First-principles data

Formula	System	Method	Remark	Result
otherwise H-saturated Si(001)(2×1)	reaction SiH3* + H* → SiH2* + H2(g) (elimination from an adsorbed fragment; the group's H leaves with the other site's H) at the two atoms of one dimer (Si-SiH3 and Si-H), 2.36 nm² simulation cell	transition-state theory on RPBE//r2SCAN+rVV10	not checked against measurements	log k (base 10, s⁻¹), 400 °C -4.6; log k (base 10, s⁻¹), 600 °C -0.1; log k (base 10, s⁻¹), 800 °C 2.7; log k (base 10, s⁻¹), 1000 °C 4.6
alpha-cristobalite SiO₂ (101) surface, single silanol coverage 4.9 /nm²	reaction O-GaMe2* + H2O → O-GaMe(OH)* + CH4 (co-reactant's ligand exchange; following O-H* + GaMe3 → O-GaMe2* + CH4; the grafted Ga is bonded to one O and one OH of the surface), 1.63 nm² simulation cell	transition-state theory on RPBE//r2SCAN+rVV10	r2SCAN+rVV10 missed its lab check on barriers	log10 of the rate constant in s⁻¹ from the adsorbed state at 300 °C 1.4; log10 of the rate constant in s⁻¹ from the adsorbed state at 400 °C 2.9
otherwise H-covered Si(001)-2×1	reaction SiH2CH3* + H* → SiH2* + CH4(g) (elimination from an adsorbed fragment; the group's CH3 leaves with the other site's H) at the two atoms of one dimer (Ge-SiH2CH3 and Ge-H), 2.36 nm² cell	transition-state theory on ωB97M-V//r2SCAN+rVV10 with a CCSD(T) cluster correction	not checked against measurements	log k (base 10, s⁻¹), 400 °C -7.7; log k (base 10, s⁻¹), 600 °C -3.0; log k (base 10, s⁻¹), 800 °C 0.0; log k (base 10, s⁻¹), 1000 °C 2.0